Calculated properties

Task: estimate the r2SCAN result for the 16 O atoms (those within 4 Å of the defect) at an O vacancy holding two H (charge 0; as two H on metals; the missing O was bonded to 1 In and 2 Ga; nearest metals Ga at 2.0 Å, Ga at 2.2 Å, In at 2.7 Å, In at 3.4 Å and In at 3.6 Å) in In-Ga-Zn oxide (amorphous, 3:1:1 metal atomic ratio) (remark: not checked against measurements; a learned potential made the glass).
Answer: mean initial-state O 1s binding-energy shift (relative to the same atoms without the defect) 0.20 eV

Task: estimate the r²SCAN + one-dimensional multiphonon theory with HSE06 coupling result for F_O–Hᵢ in zinc oxide (net spin moment: 1 μB for charge +1, 0 μB for charge 0) (remark: one charge is never the lowest (negative U); the pair isn't bound at some charges; one vibration describes it poorly; near or past the s-wave limit, so it only shows fast capture; such values missed their lab check badly, and real capture can be far faster).
Answer: direct multiphonon capture cross-section at 300 K (electron capture at charge +1) 1.4e-12 cm²